Computed values

- Y2ScAlO6 [P21/c]: DFT (r2SCAN) effective mass of electrons along the crystallographic b axis 1.2 m0, conduction-band effective mass 8° off the bc-plane normal 1.2 m0, effective mass of electrons at an angle of 8° to the crystallographic c axis 2.7 m0
- IrSi3P3 [P1]: DFT (r2SCAN) electron effective mass at 19° from [1−1−1] 0.27 m0, electron effective mass at 3° from [1−11] 0.37 m0, electron effective mass at 18° from [110] 1.9 m0
- MnNaICl2 [No. 11]: r2SCAN+U+rVV10 effective mass of electrons along the crystallographic b axis 9.3 m0, electron effective mass at 22° from [101] 35 m0
- RhCoCsF6 [No. 74]: r2SCAN+U effective mass of electrons along the crystallographic b axis 1.0 m0
- HgCl2·H2O [No. 36]: r2SCAN+rVV10 electron effective mass me* along the c direction 0.43 m0, electron m* (∥ a) 0.46 m0, effective mass of electrons along the crystallographic b axis 0.62 m0
- CsBiZn2Cl8 [R-3]: r2SCAN+rVV10 electron mass m* in the basal (ab) plane 0.69 m0, electron effective mass me* along the c direction 3.0 m0
- Ba3OS2 [No. 15]: r2SCAN+rVV10 conduction-band effective mass 14° off the bc-plane normal 0.80 m0, effective mass of electrons at an angle of 14° to the crystallographic c axis 2.5 m0, effective mass of electrons along the crystallographic b axis 3.0 m0
- Eu2GeO7C [No. 2]: DFT (r2SCAN) effective mass of electrons at an angle of 15° to the crystallographic c axis 24 m0, electron effective mass at 23° from [1−11] 39 m0
- TcRaO3 [No. 194]: DFT (r2SCAN) electron mass m* in the basal (ab) plane 9.5 m0, electron effective mass me* along the c direction 0.66 m0
- K4Sr2SnP4 [Cc]: r2SCAN+rVV10 conduction-band effective mass 10° off the bc-plane normal 0.28 m0, effective mass of electrons along the crystallographic b axis 0.32 m0, effective mass of electrons at an angle of 10° to the crystallographic c axis 0.39 m0
- Na3Sc3VO8 [R-3m]: r2SCAN+U electron mass m* in the basal (ab) plane 6.9 m0, electron effective mass me* along the c direction 22 m0
- (C8H6O4)(C4H4N2) [No. 2]: r2SCAN+rVV10 electron effective mass at 18° from [1−1−1] 5.3 m0, electron effective mass at 4° from [110] 11 m0, electron effective mass at 26° from [1−11] 14 m0
- C10H8CdCl2N2 [No. 50]: r2SCAN+rVV10 electron effective mass me* along the c direction 2.0 m0, electron m* (∥ a) 26 m0
- Ba3Se2Br2 [No. 12]: r2SCAN+rVV10 effective mass of electrons along the crystallographic b axis 0.38 m0, electron effective mass at 7° from the a axis 0.61 m0, electron effective mass at 7° from the normal to the ab plane 5.2 m0
- AcI2Br [No. 63]: r2SCAN+rVV10 electron m* (∥ a) 0.86 m0, effective mass of electrons along the crystallographic b axis 0.87 m0, electron effective mass me* along the c direction 1.3 m0
- C13H12O5 [P21]: r2SCAN+rVV10 electron m* (∥ a) 1.1 m0, effective mass of electrons along the crystallographic b axis 2.4 m0